Calculated properties

PBE+D3(BJ) gives TiAsCl [No. 156] (remark: doubtful) a one-third of the trace of the high-frequency dielectric tensor of 19.37.